First-principles data

compound & space group & functional & surface energy γ of the lowest-energy face in its most stable termination [J/m^2] & work function Φ for the most stable facet and termination [eV] \\
\hline
ZrSc$_{2}$N$_{3}$ & C2/m, #12 & r²SCAN & 1.47 & 2.09 \\